Relaxed structures from a DFT study of Al on Cd's site at the Cd core of the 30° Shockley partial in CdTe (F-43m)

They can include metastable forms and reference structures, such as a clean host or a free molecule. Learned potentials proposed many of the starting structures, and made any amorphous part.

The defect in the dipole's cell (AlCd287Te288, charge +1), relaxed in r2SCAN:
576
Lattice="24.8616 -22.7179 1.0841 23.4425 22.7179 -1.3517 0 0 18.5481" pbc="T T T"
Cd 33.19 11.873 -0.665
Te 30.528 10.89 -0.55
Cd 17.074 11.75 -0.554
Te 17.116 14.615 -0.552
Te 27.891 7.091 -0.454
Cd 30.546 8.066 -0.528
Te 22.477 10.842 -0.489
Cd 25.154 11.8 -0.489
Te 25.171 14.64 -0.464
Cd 19.81 15.549 -0.474
Cd 27.849 15.613 -0.507
Cd 27.96 4.262 -0.358
Cd 22.488 7.997 -0.449
Te 19.874 18.403 -0.392
Te 27.894 18.447 -0.423
Cd 22.572 19.367 -0.374
Te 30.88 -0.505 -0.13
Cd 17.451 0.371 -0.056
Cd 25.522 0.475 -0.137
Cd 33.49 0.52 -0.13
Te 20.363 -4.253 0.127
Cd 23.018 -3.308 0.059
Cd 31.108 -3.341 0.108
Te 36.619 -4.212 0.204
Te 17.771 -8.039 0.345
Cd 36.603 -7.097 0.323
Cd 15.049 -3.252 0.347
Cd 12.42 -7.078 0.614
Cd 39.33 -3.388 0.606
Te 9.741 -8.032 0.731
Te 12.405 -4.283 0.69
Cd 7.132 -3.277 0.848
Te 39.588 -0.508 0.907
Te 47.584 -0.502 0.854
Cd 44.938 0.458 0.914
Te 7.226 -0.442 0.963
Cd 4.593 0.512 1.089
Te 4.861 3.353 1.332
Cd 7.591 4.254 1.337
Cd 39.949 4.374 1.321
Te 7.643 7.113 1.444
Te 39.926 7.176 1.407
Cd 37.234 0.76 1.576
Te 13.119 3.176 1.612
Te 37.249 3.514 1.639
Cd 10.368 7.977 1.554
Cd 34.541 8.136 1.63
Te 34.545 10.944 1.647
Cd 13.054 11.78 1.644
Te 15.761 7.032 1.731
Cd 15.779 4.164 1.78
Te 31.905 7.12 1.788
Cd 18.442 7.969 1.818
Te 18.437 10.828 1.77
Te 26.507 10.866 1.829
Cd 21.121 11.77 1.826
Cd 29.176 11.835 1.772
Te 21.151 14.621 1.845
Te 29.181 14.664 1.805
Te 21.271 3.292 1.937
Cd 31.939 4.301 1.871
Te 23.861 7.077 1.877
Cd 26.528 8.031 1.862
Cd 23.836 15.578 1.858
Te 23.892 18.422 1.94
Cd 26.579 19.399 1.904
Cd 13.597 0.303 1.985
Te 29.314 3.297 1.968
Cd 23.932 4.239 1.971
Te 26.88 -0.486 2.191
Te 34.869 -0.503 2.202
Cd 21.516 0.465 2.178
Cd 29.526 0.475 2.173
Te 18.878 -0.489 2.258
Cd 24.394 -18.459 2.437
Te 24.389 -4.258 2.384
Te 32.499 -4.264 2.44
Cd 27.053 -3.315 2.369
Te 21.71 -19.428 2.512
Te 24.471 -15.618 2.52
Cd 27.151 -14.658 2.499
Cd 29.86 -10.881 2.541
Te 21.788 -8.031 2.543
Te 29.858 -8.034 2.489
Cd 24.451 -7.085 2.472
Cd 32.549 -7.123 2.548
Cd 35.19 -3.369 2.487
Cd 19.011 -3.309 2.452
Cd 19.167 -14.622 2.616
Te 35.221 -11.869 2.63
Te 27.169 -11.81 2.552
Cd 21.817 -10.854 2.552
Te 16.378 -4.29 2.632
Te 19.151 -11.804 2.667
Te 37.94 -8.06 2.656
Cd 16.422 -7.098 2.672
Cd 40.641 -7.163 2.849
Cd 13.787 -10.851 2.857
Te 13.759 -8.043 2.916
Te 40.693 -4.293 2.924
Cd 43.41 -3.374 3.013
Cd 11.124 -3.279 3.033
Cd 8.411 -7.074 3.057
Te 8.439 -4.255 3.146
Te 43.588 -0.521 3.224
Cd 40.978 0.508 3.232
Te 11.188 -0.475 3.322
Cd 8.579 0.53 3.263
Te 3.263 -0.473 3.396
Cd 0.617 0.476 3.448
Te 41.179 3.313 3.625
Te 8.95 3.343 3.658
Cd 38.594 8.121 3.741
Cd 11.723 4.172 3.861
Te 11.701 7.042 3.892
Te 35.909 7.217 3.939
Cd 35.858 4.422 3.973
Cd 14.401 7.948 4.046
Te 14.401 10.825 3.971
Cd 33.184 11.876 3.972
Te 17.214 3.278 4.144
Cd 30.543 8.064 4.109
Te 22.477 10.849 4.149
Te 30.524 10.888 4.086
Cd 17.088 11.757 4.086
Cd 25.155 11.803 4.148
Te 17.12 14.62 4.087
Cd 27.85 15.614 4.13
Te 33.289 3.323 4.197
Cd 19.883 4.218 4.242
Te 19.817 7.065 4.151
Te 27.889 7.087 4.182
Cd 22.493 8.005 4.191
Te 25.172 14.643 4.173
Cd 19.815 15.552 4.165
Te 19.876 18.405 4.246
Te 27.896 18.448 4.212
Te 25.307 3.294 4.301
Cd 27.956 4.258 4.279
Cd 22.573 19.369 4.265
Te 14.905 -0.504 4.498
Te 22.881 -0.501 4.507
Te 30.879 -0.504 4.508
Cd 25.522 0.469 4.499
Cd 33.49 0.521 4.507
Cd 17.524 0.469 4.578
Cd 28.4 -18.421 4.741
Te 28.428 -4.255 4.699
Cd 23.035 -3.33 4.71
Cd 31.109 -3.339 4.741
Te 25.71 -19.401 4.752
Cd 20.421 -18.448 4.835
Te 28.471 -15.561 4.839
Cd 23.137 -14.672 4.829
Cd 25.801 -10.854 4.849
Te 25.823 -8.03 4.799
Cd 28.501 -7.088 4.787
Te 20.376 -4.261 4.774
Te 36.616 -4.215 4.842
Te 20.463 -15.616 4.927
Cd 31.19 -14.676 4.854
Te 23.151 -11.832 4.873
Te 31.169 -11.817 4.887
Te 33.911 -8.054 4.875
Cd 20.425 -7.079 4.854
Cd 15.025 -3.28 4.944
Cd 17.831 -10.862 5.01
Cd 33.889 -10.924 4.951
Te 17.775 -8.049 4.989
Cd 36.599 -7.102 4.958
Te 15.149 -11.787 5.163
Cd 12.417 -7.084 5.249
Cd 39.328 -3.387 5.244
Te 12.396 -4.28 5.348
Te 9.737 -8.028 5.369
Cd 7.138 -3.286 5.476
Te 39.59 -0.505 5.547
Te 47.58 -0.499 5.492
Te 7.246 -0.45 5.588
Cd 44.935 0.463 5.554
Cd 4.609 0.501 5.719
Cd 12.49 0.298 5.823
Te 4.882 3.34 5.955
Cd 7.618 4.237 5.992
Cd 39.954 4.378 5.961
Te 39.939 7.182 6.047
Te 7.666 7.097 6.081
Cd 37.234 0.76 6.215
Te 13.035 3.165 6.18
Cd 10.393 7.952 6.235
Te 37.254 3.515 6.279
Cd 34.537 8.134 6.266
Te 34.541 10.942 6.281
Cd 13.064 11.786 6.277
Cd 15.746 4.07 6.439
Te 15.739 6.968 6.374
Te 31.902 7.115 6.425
Te 18.43 10.81 6.409
Cd 29.174 11.832 6.409
Te 29.177 14.66 6.442
Cd 31.933 4.296 6.508
Te 23.864 7.077 6.513
Cd 18.41 7.945 6.46
Cd 26.53 8.03 6.499
Te 26.505 10.864 6.465
Cd 21.113 11.761 6.466
Te 21.15 14.614 6.483
Cd 23.833 15.577 6.495
Cd 26.583 19.398 6.542
Te 21.277 3.293 6.577
Te 29.31 3.288 6.605
Cd 23.937 4.24 6.609
Te 23.894 18.422 6.576
Te 26.874 -0.501 6.831
Te 34.869 -0.504 6.838
Cd 21.522 0.465 6.805
Cd 29.52 0.465 6.813
Te 18.885 -0.479 6.89
Te 24.398 -4.3 7.042
Cd 27.054 -3.329 7.009
Te 21.707 -19.42 7.15
Cd 24.393 -18.466 7.075
Te 24.462 -15.613 7.149
Te 29.853 -8.029 7.118
Cd 24.442 -7.13 7.098
Te 32.492 -4.266 7.076
Cd 35.186 -3.371 7.124
Cd 18.986 -3.302 7.069
Cd 27.134 -14.672 7.171
Cd 29.866 -10.861 7.212
Cd 21.856 -10.835 7.182
Te 21.774 -8.023 7.192
Cd 32.555 -7.121 7.18
Cd 19.18 -14.621 7.256
Te 35.24 -11.886 7.267
Te 19.197 -11.801 7.327
Te 27.092 -11.758 7.3
Te 37.941 -8.057 7.293
Cd 16.413 -7.076 7.297
Te 16.356 -4.275 7.259
Cd 13.779 -10.847 7.485
Cd 40.642 -7.161 7.486
Te 13.755 -8.04 7.553
Te 40.693 -4.292 7.56
Cd 43.409 -3.373 7.65
Cd 8.405 -7.076 7.698
Cd 11.083 -3.219 7.666
Te 8.424 -4.26 7.786
Te 43.588 -0.52 7.861
Cd 8.645 0.421 7.903
Cd 40.984 0.523 7.868
Te 3.27 -0.473 8.028
Cd 0.62 0.471 8.083
Te 11.236 -0.488 8.156
Te 8.933 3.278 8.31
Te 41.197 3.33 8.262
Cd 38.589 8.12 8.376
Cd 11.709 4.025 8.523
Te 11.712 6.945 8.548
Cd 35.85 4.417 8.609
Te 35.905 7.213 8.573
Te 14.395 10.814 8.606
Cd 33.182 11.873 8.609
Cd 14.384 7.937 8.671
Cd 30.542 8.063 8.746
Te 30.523 10.887 8.723
Cd 17.083 11.751 8.721
Te 17.118 14.616 8.723
Te 17.201 3.228 8.789
Te 33.283 3.312 8.833
Te 19.813 7.052 8.783
Te 27.889 7.086 8.82
Cd 22.487 7.998 8.825
Te 22.476 10.843 8.785
Cd 25.153 11.8 8.785
Te 25.171 14.64 8.81
Cd 19.812 15.55 8.8
Cd 27.849 15.613 8.768
Te 25.308 3.292 8.939
Cd 19.854 4.201 8.872
Cd 27.957 4.256 8.916
Te 19.876 18.404 8.882
Te 27.895 18.447 8.852
Cd 22.573 19.369 8.901
Te 14.865 -0.557 8.964
Te 22.874 -0.493 9.142
Te 30.868 -0.53 9.144
Cd 25.52 0.467 9.137
Cd 33.477 0.507 9.144
Cd 17.448 0.375 9.219
Te 28.402 -4.31 9.341
Cd 23.013 -3.319 9.332
Te 25.709 -19.404 9.388
Cd 28.411 -18.465 9.362
Te 28.5 -15.604 9.45
Te 25.813 -8.21 9.447
Cd 28.513 -7.145 9.444
Te 20.354 -4.245 9.402
Cd 31.084 -3.37 9.381
Cd 20.44 -18.414 9.477
Cd 23.198 -14.661 9.486
Cd 31.21 -14.689 9.481
Te 23.324 -11.758 9.514
Te 31.217 -11.829 9.497
Al 25.836 -10.872 9.479
Te 33.913 -8.04 9.512
Cd 20.402 -7.059 9.503
Te 36.618 -4.211 9.478
Te 20.507 -15.573 9.568
Cd 33.927 -10.903 9.571
Cd 17.807 -10.848 9.631
Te 17.757 -8.036 9.619
Cd 36.605 -7.096 9.597
Cd 15.041 -3.246 9.62
Te 15.135 -11.788 9.791
Cd 12.414 -7.075 9.888
Cd 39.33 -3.383 9.879
Te 9.737 -8.032 10.006
Te 12.399 -4.281 9.965
Cd 7.134 -3.281 10.123
Te 47.583 -0.499 10.128
Te 39.587 -0.501 10.176
Te 7.23 -0.446 10.239
Cd 44.938 0.465 10.186
Cd 4.596 0.499 10.363
Te 4.87 3.339 10.601
Cd 7.6 4.242 10.611
Cd 39.954 4.379 10.595
Te 7.66 7.101 10.72
Te 39.938 7.182 10.678
Cd 37.231 0.761 10.85
Cd 10.383 7.972 10.828
Te 13.12 3.176 10.891
Te 37.253 3.516 10.912
Cd 34.537 8.134 10.901
Te 34.539 10.942 10.917
Cd 13.069 11.782 10.917
Te 15.762 7.033 11.009
Te 18.439 10.83 11.047
Cd 29.174 11.835 11.047
Cd 15.78 4.165 11.057
Cd 31.935 4.295 11.143
Te 31.903 7.115 11.06
Cd 18.443 7.97 11.095
Cd 26.527 8.03 11.135
Te 26.505 10.865 11.103
Cd 21.122 11.771 11.102
Te 21.152 14.622 11.119
Te 29.18 14.664 11.08
Cd 23.837 15.579 11.132
Te 21.27 3.293 11.209
Te 29.312 3.288 11.241
Cd 23.931 4.238 11.244
Te 23.86 7.076 11.15
Te 23.893 18.423 11.213
Cd 26.58 19.4 11.18
Cd 13.599 0.304 11.264
Cd 21.513 0.467 11.446
Cd 29.523 0.465 11.447
Te 18.875 -0.486 11.533
Te 26.877 -0.502 11.463
Te 34.867 -0.503 11.475
Te 24.399 -4.303 11.635
Cd 24.396 -18.465 11.714
Cd 27.137 -14.671 11.735
Te 27.094 -11.756 11.656
Te 32.491 -4.266 11.714
Cd 19.001 -3.304 11.731
Cd 27.055 -3.328 11.651
Te 21.709 -19.419 11.786
Te 24.464 -15.613 11.812
Cd 29.869 -10.861 11.777
Te 21.774 -8.023 11.81
Te 29.852 -8.027 11.781
Cd 24.444 -7.127 11.783
Cd 32.556 -7.121 11.825
Cd 35.185 -3.37 11.759
Cd 19.18 -14.619 11.898
Te 35.239 -11.873 11.898
Te 19.194 -11.799 11.92
Cd 21.858 -10.832 11.864
Te 37.942 -8.059 11.929
Cd 16.413 -7.09 11.95
Te 16.37 -4.285 11.905
Cd 13.777 -10.85 12.123
Cd 40.643 -7.16 12.122
Te 13.752 -8.042 12.189
Te 40.693 -4.29 12.195
Cd 8.41 -7.073 12.333
Cd 43.411 -3.372 12.286
Cd 11.122 -3.278 12.311
Te 8.438 -4.254 12.423
Te 43.588 -0.52 12.494
Cd 8.578 0.53 12.541
Cd 40.978 0.509 12.504
Te 11.189 -0.474 12.6
Te 3.264 -0.473 12.673
Cd 0.618 0.477 12.722
Te 8.949 3.343 12.939
Te 41.179 3.314 12.898
Cd 38.593 8.121 13.011
Cd 11.722 4.173 13.139
Cd 35.857 4.423 13.244
Te 11.701 7.043 13.173
Te 35.908 7.217 13.209
Te 14.401 10.825 13.25
Cd 33.183 11.876 13.246
Cd 14.401 7.948 13.324
Te 17.214 3.279 13.42
Te 19.817 7.064 13.427
Cd 30.543 8.064 13.381
Te 22.478 10.849 13.424
Te 30.524 10.888 13.359
Cd 17.088 11.758 13.362
Cd 25.155 11.803 13.424
Te 17.12 14.621 13.36
Te 25.172 14.643 13.447
Cd 19.815 15.552 13.439
Cd 27.85 15.614 13.406
Te 33.289 3.323 13.47
Cd 19.883 4.217 13.517
Te 27.889 7.086 13.454
Cd 22.493 8.005 13.465
Te 19.876 18.405 13.519
Te 27.896 18.449 13.487
Cd 22.574 19.368 13.539
Te 25.307 3.293 13.572
Cd 27.957 4.257 13.551
Te 14.905 -0.504 13.776
Te 22.883 -0.504 13.767
Te 30.879 -0.504 13.782
Cd 25.523 0.468 13.77
Cd 33.49 0.521 13.783
Cd 17.525 0.47 13.856
Te 25.71 -19.4 14.028
Cd 28.4 -18.417 13.994
Te 20.377 -4.263 14.04
Te 28.428 -4.254 13.981
Cd 23.037 -3.334 13.955
Cd 31.109 -3.338 14.022
Cd 20.421 -18.447 14.117
Te 28.47 -15.557 14.064
Cd 23.138 -14.671 14.143
Cd 31.19 -14.674 14.115
Te 31.171 -11.815 14.111
Cd 25.804 -10.85 14.107
Te 25.822 -8.027 14.088
Cd 28.501 -7.085 14.1
Te 36.615 -4.216 14.112
Te 20.463 -15.615 14.209
Te 23.155 -11.832 14.164
Cd 33.891 -10.923 14.204
Te 33.911 -8.053 14.151
Cd 20.424 -7.079 14.151
Cd 36.599 -7.102 14.232
Cd 15.025 -3.28 14.225
Cd 17.828 -10.862 14.254
Te 17.773 -8.049 14.255
Te 15.146 -11.787 14.421
Cd 12.417 -7.083 14.527
Cd 39.327 -3.389 14.515
Te 9.738 -8.028 14.644
Te 12.395 -4.279 14.626
Cd 7.136 -3.282 14.753
Te 39.587 -0.508 14.816
Te 47.581 -0.501 14.765
Cd 44.936 0.458 14.826
Te 7.243 -0.445 14.865
Cd 4.608 0.516 14.993
Cd 12.49 0.3 15.101
Te 4.87 3.356 15.223
Cd 39.95 4.375 15.234
Cd 7.607 4.249 15.265
Te 39.927 7.177 15.318
Te 7.649 7.109 15.356
Cd 37.235 0.761 15.49
Te 13.033 3.167 15.459
Cd 10.377 7.959 15.508
Cd 34.539 8.137 15.537
Cd 13.05 11.785 15.55
Te 37.25 3.515 15.551
Te 34.544 10.944 15.552
Cd 15.745 4.07 15.715
Te 15.737 6.968 15.651
Te 31.903 7.12 15.697
Cd 18.409 7.944 15.736
Te 18.429 10.809 15.686
Te 26.507 10.865 15.74
Cd 21.111 11.761 15.741
Cd 29.177 11.832 15.685
Te 29.179 14.661 15.717
Te 21.28 3.288 15.849
Cd 31.937 4.302 15.78
Te 23.865 7.077 15.787
Cd 26.532 8.031 15.772
Te 21.149 14.614 15.757
Cd 23.833 15.577 15.77
Cd 26.584 19.403 15.816
Te 29.313 3.297 15.878
Cd 23.938 4.24 15.881
Te 23.895 18.422 15.851
Te 26.878 -0.486 16.104
Te 34.87 -0.503 16.112
Cd 21.528 0.459 16.073
Cd 29.524 0.475 16.087
Te 18.89 -0.483 16.163
Te 24.39 -4.257 16.296
Cd 18.996 -3.307 16.346
Cd 27.054 -3.313 16.291
Te 21.708 -19.428 16.425
Cd 24.392 -18.459 16.353
Te 24.47 -15.617 16.443
Cd 27.149 -14.656 16.408
Te 27.168 -11.808 16.404
Cd 29.86 -10.879 16.448
Te 29.858 -8.032 16.41
Cd 24.452 -7.083 16.411
Te 32.498 -4.262 16.351
Cd 35.191 -3.37 16.397
Cd 19.169 -14.622 16.539
Te 35.224 -11.88 16.536
Cd 21.819 -10.853 16.493
Te 21.788 -8.031 16.459
Cd 32.548 -7.119 16.459
Te 16.365 -4.28 16.532
Te 19.152 -11.805 16.578
Te 37.939 -8.057 16.566
Cd 16.421 -7.082 16.575
Cd 13.784 -10.848 16.752
Te 13.761 -8.04 16.826
Cd 40.64 -7.162 16.76
Te 40.692 -4.293 16.833
Cd 43.409 -3.376 16.923
Cd 11.084 -3.216 16.944
Cd 8.407 -7.074 16.974
Te 8.425 -4.258 17.062
Te 43.587 -0.524 17.134
Cd 40.979 0.508 17.141
Cd 8.645 0.429 17.179
Te 3.272 -0.468 17.302
Te 11.234 -0.484 17.433
Cd 0.621 0.471 17.357
Te 41.18 3.313 17.536
Te 8.924 3.287 17.584
Cd 38.587 8.12 17.65
Cd 11.701 4.032 17.797
Te 11.7 6.952 17.822
Te 35.903 7.216 17.847
Cd 35.855 4.423 17.882
Cd 14.374 7.938 17.945
Te 14.384 10.815 17.88
Te 17.204 3.225 18.063
Te 33.287 3.323 18.106
Cd 19.858 4.196 18.145
Te 19.815 7.048 18.057
Te 14.869 -0.563 18.237
Te 25.31 3.3 18.213
Te 22.876 -0.482 18.417
Cd 28.404 -18.442 18.637
Te 28.429 -4.259 18.614
Te 25.709 -19.408 18.663
Te 28.478 -15.59 18.724
Te 25.818 -8.039 18.718
Cd 28.492 -7.096 18.718
Cd 20.422 -18.445 18.751
Te 20.468 -15.616 18.844
Cd 23.144 -14.659 18.762
Cd 31.18 -14.667 18.755
Te 23.164 -11.824 18.793
Te 31.198 -11.812 18.771
Cd 25.84 -10.876 18.753
Cd 33.904 -10.904 18.845
Te 33.914 -8.039 18.786
Cd 20.426 -7.073 18.777
Cd 17.801 -10.853 18.904
Te 15.128 -11.788 19.065
